crystal, system, method, remark, result
amorphous InGaZnO4 (cooled at 3 K/ps), "O atom (bonded to 2 In and 1 Ga; 3.28 Å from the defect) at interstitial H (charge -1; as a hydroxyl; nearest metals Ga at 2.3 Å, Zn at 2.4 Å, Zn at 2.5 Å, Zn at 2.6 Å and In at 2.6 Å)", HSE06 on r2SCAN geometries, "such values missed their lab check; a learned potential made the glass; it may ionize in a larger cell; metals trap two of the electrons, and in HSE06 such forms are almost never as stable as charge +1", quadrupole coupling C_Q of ¹⁷O 3.08 MHz
"In-Ga-Zn oxide (amorphous, 2:3:1 metal atomic ratio)", "O atom (bonded to 2 Ga and 1 Zn at 1.86 to 1.95 Å), defect-free, quenched sample 7", r2SCAN with semicore states, such values missed their lab check; a learned potential made the glass, quadrupole coupling C_Q of ¹⁷O 5.07 MHz
amorphous Ga-Zn mixed oxide with a molar Ga-to-Zn ratio of 2:1, "O atom (bonded to 1 Ga and 2 Zn at 1.82 to 1.95 Å), defect-free, quenched sample 8", r2SCAN with semicore states, such values missed their lab check; a learned potential made the glass, quadrupole coupling C_Q of ¹⁷O 4.91 MHz
"In-Ga-Zn oxide (amorphous, 1:2:1 metal atomic ratio)", "O atom (bonded to 2 Ga and 2 Zn at 1.84 to 2.18 Å), defect-free, quenched sample 8", LAK on r2SCAN geometries, "such values missed their lab check; a learned potential made the glass; the sign means little, as η is near 1", quadrupole coupling C_Q of ¹⁷O -1.97 MHz
amorphous In-Ga mixed oxide with a molar In-to-Ga ratio of 1:5, "O atom (bonded to 3 Ga at 1.88 to 2.18 Å), defect-free, quenched sample 4", LAK on r2SCAN geometries, such values missed their lab check; a learned potential made the glass, quadrupole coupling C_Q of ¹⁷O 3.95 MHz
amorphous In-Zn mixed oxide with a molar In-to-Zn ratio of 1:3, "O atom (bonded to 1 In and 4 Zn; 3.35 Å from the defect) at two interstitial H from a split H2 (charge 0; as one H on metal and a hydroxyl; the metals nearest to either H are Zn at 1.6 Å, Zn at 2.3 Å, Zn at 2.4 Å, Zn at 2.4 Å and Zn at 2.6 Å)", HSE06 on r2SCAN geometries, such values missed their lab check; a learned potential made the glass, quadrupole coupling C_Q of ¹⁷O -0.76 MHz
"In-Ga-Zn oxide (amorphous, 3:2:1 metal atomic ratio)", "O atom (bonded to 1 In and 2 Ga; 2.70 Å from the defect) at interstitial H (charge -1; as H on metal; nearest metals Ga at 1.6 Å, Ga at 2.9 Å, In at 3.0 Å, Zn at 3.5 Å and Ga at 3.5 Å)", LAK on r2SCAN geometries, such values missed their lab check; a learned potential made the glass; usually not the lowest form at this charge, quadrupole coupling C_Q of ¹⁷O 5.25 MHz
amorphous In-Ga mixed oxide with a molar In-to-Ga ratio of 1:2, "O atom (bonded to 2 In and 1 Ga at 1.83 to 2.20 Å), defect-free, quenched sample 7", r2SCAN with semicore states, "such values missed their lab check; a learned potential made the glass; the sign means little, as η is near 1", quadrupole coupling C_Q of ¹⁷O 3.60 MHz
amorphous In-Ga oxide (In:Ga = 2:1), "O atom (bonded to 2 In and 1 Ga; 3.87 Å from the defect) at an O vacancy holding one H (charge -1; as H on metal; the missing O was bonded to 2 In and 2 Ga; nearest metals In at 1.9 Å, Ga at 2.1 Å, In at 2.2 Å, Ga at 2.3 Å and Ga at 3.4 Å)", DFT-r2SCAN, "such values missed their lab check; a learned potential made the glass; it may ionize in a larger cell; metals trap two of the electrons, and in HSE06 such forms are almost never as stable as charge +1; includes a lasting rearrangement of the glass", quadrupole coupling C_Q of ¹⁷O 2.21 MHz; field-gradient asymmetry η 0.70
"In-Ga-Zn oxide (amorphous, 2:1:3 metal atomic ratio)", "O atom (bonded to 2 In and 1 Zn; 3.29 Å from the defect) at an O vacancy holding two H (charge +2; as one H on metal and a hydroxyl; the missing O was bonded to 4 In; nearest metals In at 2.2 Å, In at 2.2 Å, In at 2.5 Å, Zn at 3.0 Å and In at 3.1 Å)", HSE06 on r2SCAN geometries, such values missed their lab check; a learned potential made the glass; includes a lasting rearrangement of the glass, quadrupole coupling C_Q of ¹⁷O 4.90 MHz
amorphous Ga-Zn mixed oxide with a molar Ga-to-Zn ratio of 5:1, "O atom (bonded to 3 Ga; 2.90 Å from the defect) at an O vacancy with one H 2.2 Å away (charge -1; as H on metal; the missing O was bonded to 2 Ga and 1 Zn; the metals nearest to the vacant site are Ga at 1.4 Å, Ga at 1.6 Å, Zn at 2.4 Å, Ga at 2.7 Å and Zn at 3.1 Å)", LAK on r2SCAN geometries, such values missed their lab check; a learned potential made the glass; metals trap two of the electrons, quadrupole coupling C_Q of ¹⁷O 6.04 MHz
"In-Ga-Zn oxide (amorphous, 1:4:1 metal atomic ratio)", "O atom (bonded to 1 In and 2 Ga at 1.84 to 2.39 Å), defect-free, quenched sample 3", LAK on r2SCAN geometries, such values missed their lab check; a learned potential made the glass, quadrupole coupling C_Q of ¹⁷O -4.86 MHz
amorphous Ga-Zn oxide (Ga:Zn = 1:5), "O atom (bonded to 1 Ga and 2 Zn; 2.83 Å from the defect) at an O vacancy holding one H (charge -1; as H on metal; the missing O was bonded to 4 Zn; nearest metals Zn at 1.9 Å, Zn at 2.0 Å, Zn at 2.1 Å, Zn at 2.2 Å and Zn at 3.4 Å)", HSE06 on r2SCAN geometries, "such values missed their lab check; a learned potential made the glass; it may ionize in a larger cell; metals trap two of the electrons, and in HSE06 such forms are almost never as stable as charge +1", quadrupole coupling C_Q of ¹⁷O 4.71 MHz
amorphous In-Zn mixed oxide with a molar In-to-Zn ratio of 5:1, "O atom (bonded to 3 In at 2.12 to 2.27 Å), defect-free, quenched sample 4", r2SCAN with semicore states, such values missed their lab check; a learned potential made the glass, quadrupole coupling C_Q of ¹⁷O 4.73 MHz
amorphous Ga-Zn oxide (Ga:Zn = 1:1), "O atom (of a hydroxyl; neighbours Ga at 1.92 Å (which has 4 O), Ga at 1.95 Å (4 O); H at 0.974 Å; 0.97 Å from the defect) at an O vacancy holding two H (charge +2; as one H on metal and a hydroxyl; the missing O was bonded to 2 Ga and 1 Zn; nearest metals Ga at 1.9 Å, Ga at 1.9 Å, Ga at 3.5 Å, Zn at 3.8 Å and Ga at 3.8 Å)", HSE06 on r2SCAN geometries, "such values missed their lab check; a learned potential made the glass; includes a lasting rearrangement of the glass; the sign means little, as η is near 1", quadrupole coupling C_Q of ¹⁷O 7.52 MHz; field-gradient asymmetry η 0.80
amorphous In-Zn oxide (In:Zn = 2:1), "O atom (bonded to 2 In and 2 Zn; to 2 In and 1 Zn without the defect; 3.39 Å from the defect) at an O vacancy with one H 3.3 Å away (charge -1; as H on metal; the missing O was bonded to 3 In and 1 Zn; the metals nearest to the vacant site are In at 1.8 Å, In at 1.9 Å, In at 2.0 Å, In at 3.4 Å and In at 3.5 Å)", LAK on r2SCAN geometries, "such values missed their lab check; a learned potential made the glass; metals trap two of the electrons, and in HSE06 such forms are almost never as stable as charge +1", quadrupole coupling C_Q of ¹⁷O 2.65 MHz